First-principles data

Within RPBE, the (131) surface of ThCoGe2 [Cmcm] is found to have an adsorption energy of intact H₂ (RPBE) of -0.10 eV.